Simulation summary

rhombohedral perovskite LaAlO3, defect pair of a Hf dopant on an Al site and a Ca dopant on a La site, in its lowest form at each charge | HSE (remark: rough, as the host's stress is far from linear; the supercell may bias an open shell's anisotropy; not checked against measurements) | ΔE_f (q = +1, E_F = E_VBM) at a hydrostatic volume change ΔV/V_0 = -1.5%: 267 meV | ΔE_f (q = +1, E_F = E_VBM) at a hydrostatic volume change ΔV/V_0 = +1.5%: -256 meV | E_form(ε_biax = +2%) − E_form(ε_biax = 0), (001) plane, q = +1, E_F = E_V: -515 meV | ΔE_form (-1% strain, uniaxial stress ∥ [100], q = +1, E_F at VBM, most stable orientation): 133 meV | ΔE_form (+1% strain, uniaxial stress ∥ [100], q = +1, E_F at VBM, most stable orientation): -52 meV